First-principles data

ordered Hf₀.₅Zr₀.₅O₂ [Pc, no. 7], complex of W substituting for Hf and La substituting for Hf, polar orthorhombic phase, Hf and Zr in alternate (001) planes, charge -1, spin 1, about C1 symmetry, nucleus: Hf with 7 O at 2.04 to 2.24 Å, 3.48 Å from the atom with the most spin
functional: DD-PBE0 on HSE06 geometries
remark: hardly checked against measurements for such a metal; the isotropic part lacks core polarization
isotropic hyperfine coupling constant of ¹⁷⁷Hf: 7.57 MHz
¹⁷⁷Hf dipolar HFC A_dip (A∥ = A_iso + 2A_dip): 0.37 MHz